Computed values

LiYPdPb [#216] | GW (G0W0 from r2SCAN) | calculated lowest direct bandgap: 0.966 eV
Hf4PbGeAs6 [I-42m] | LDA | enthalpy of formation: -0.6 eV per atom